| crystal | case | theory | remark | quintet-to-singlet electronic energy change [eV] |
|---|---|---|---|---|
| gaseous Co(NH2)(iPr-amd)⁺ | quintet, cation of: amido(N,N'-diisopropylacetamidinato)cobalt | B2GP-PLYP-D3(BJ)//ωB97X-D3(BJ) | the singlet is spin-contaminated, so the true gap may differ much; a ground state's spin is unsure | 0.70 |